Calculated properties

| Crystal | Symmetry | Case | Method | Remark | Enthalpy of formation [eV atom⁻¹] |
|---|---|---|---|---|---|
| PbGe₂Te₃ | P2₁/m | - | BLYP | doubtful: it includes the strain energy of another functional's geometry | 0.00 |
| Ag₂InGaSe₄ | I4̄ | - | SOGGA | - | -0.27 |
| Tl₂ZnF₄ | I4/mmm | - | PET-MAD-S 1.6 (machine-learned potential) | - | -2.25 |
| La₅Ge₄ | C2/m | - | PET-OMAD-S (machine-learned potential) | - | -0.82 |
| CdHfO₃ | R3 | R3 atomic arrangement with 88% mixed pairs | DFT (PBEsol) | - | -2.50 |
| InAg₂Sn₄ | C2/m | - | r2SCAN meta-GGA | - | 0.13 |
| PbHg₄S₅ | I4̄m2 | - | DFT (PBEsol) | - | -0.18 |
| Hf₂V₂C₃N | R3̄m | - | DFT (PBEsol) | - | -0.94 |
| AgNi8CuSn2 | P3m1 | - | MACE-MPA-0 (machine-learned potential) | - | 0.04 |
| YCoF₆ | R3̄ | - | rMS-RPBEl | doubtful: it includes the strain energy of another functional's geometry | -2.76 |
| Cs2MgPb | Cmcm | - | DFT-LDA | - | -0.27 |
| Na₂HfCl₄Br₂ | C2/m | - | rSCAN | doubtful: it includes the strain energy of another functional's geometry | -1.97 |
| Ga₂Al₅P₄Bi₃ | R3m | - | r2SCAN meta-GGA | - | -0.27 |
| W₃VS₈ | P6̄m2 | - | r2SCAN+D3(BJ) | - | -1.01 |
| HfGeSeTe₃ | Cmc2₁ | - | PET-OMat-S+D3(BJ) (machine-learned potential) | - | -0.56 |
| Rh₄NiCu | P3m1 | - | TM | - | 0.09 |
| La₄RhAg₃ | Pmm2 | - | PET-MAD-S 1.6 (machine-learned potential) | - | -0.40 |
| HfPdCuIn | F4̄3m | - | HSE06 hybrid DFT | doubtful: it includes the strain energy of another functional's geometry | -0.57 |
| Zn₂Ge₂As₃P | C2 | - | DFT (PBEsol) | - | -0.15 |
| LaOs₂Hg₂C | P4/mmm | - | DFT-LDA | - | 0.08 |
| Al3S4 | C2/m | - | DFT (PBEsol) | - | -0.95 |
| NaPbRhH₆ | F4̄3m | - | MACE-MPA-0 (machine-learned potential) | - | -0.16 |
| InYS₂ | Cmme | - | r2SCAN meta-GGA | - | -1.40 |
| Sc₃InSe₃S₃ | R3 | - | DFT (PBEsol) | - | -1.47 |
| NbPtSe₂Te₂ | P3̄m1 | - | HSE06 hybrid DFT | doubtful: it includes the strain energy of another functional's geometry | -0.50 |
| ScNb₂Al₄ | I4/mmm | - | optB88-vdW | - | -0.41 |
| CrMoP₈ | C2 | - | r2SCAN meta-GGA | - | -0.32 |
| La3Au2Si4 | C2/m | - | r2SCAN+SOC | - | -0.94 |
| CoNiCu9Al | P3m1 | - | HSE06 hybrid DFT | doubtful: it includes the strain energy of another functional's geometry | 0.00 |
| KNaTlPO₄ | I4̄ | - | MACE-MPA-0 (machine-learned potential) | - | -2.07 |
| PtAs | P6₃/mmc | - | PET-OMat-S (machine-learned potential) | - | -0.24 |
| TiPd3Au2 | Cmmm | - | BEEF-vdW | - | -0.40 |